Calculated properties

At the PET-OMAD-S (machine-learned potential) level, NiAs-type PtSb [P6<sub>3</sub>/mmc, No. 194] (remark: without LO-TO splitting) shows a maximum zone-center phonon frequency (no LO-TO splitting) of 180 1/cm. At the PET-OMat-S+D3(BJ) (machine-learned potential) level, trigonal InGa<sub>3</sub>Te<sub>2</sub>Se<sub>2</sub> [P3m1, No. 156] (remark: without LO-TO splitting) shows a maximum zone-center phonon frequency (no LO-TO splitting) of 277 1/cm.